V4CoNi3Cu4 (P2/m) by r2SCAN => maximum local moment m_max 0.83 Bohr magnetons
Ba4SrH4(CN2)3 (P4/mbm) by HSEsol => theoretical minimum direct energy gap 3.08 eV, theoretical Eg^SOC 3.08 eV, density ρ 4.24 g cm⁻³, energy relative to competing phases 24 meV atom⁻¹
Cd2SiO4 (R-3) by r²SCAN+rVV10 => density ρ 5.49 g cm⁻³, energy relative to competing phases 76 meV atom⁻¹, cohesive energy (E_coh) 4.74 eV atom⁻¹
SrCaHf2O6 (Pmn21), (011) surface by r²SCAN+rVV10 => surface energy σ 1.54 J/m2
Zr12As13 (R-3m) by r2SCAN => net spin moment 0.00 μ_B/atom
LuCuSeS (P3m1) by PBEsol => density ρ 7.15 g cm⁻³, energy relative to competing phases 10 meV atom⁻¹
ordered K0.5Li0.5C (Pmmn), (001)-oriented surface by r2SCAN => surface energy σ 0.23 J/m2
MoCo2Zn (Fm-3m) by r2SCAN => B0 219 GPa
MgCd3Te4 (I-42m), interstitial H by r2SCAN => V(host + one H atom) − V(host) 16.7 Å^3, change in total magnetic moment of the cell on adding one H atom 0.99 Bohr magnetons
Sc7Hg2B12 (P-3m1) by PBEsol => net spin moment 0.00 μ_B/atom
BaCaH4 (P-1) by DD-RSH-CAM with spin-orbit coupling => theoretical Eg^dir − Eg (DD-RSH-CAM) 0.59 eV
AlVO4 (C2/m) by r²SCAN+rVV10 => density ρ 3.73 g cm⁻³, energy relative to competing phases -32 meV atom⁻¹, cohesive energy (E_coh) 6.23 eV atom⁻¹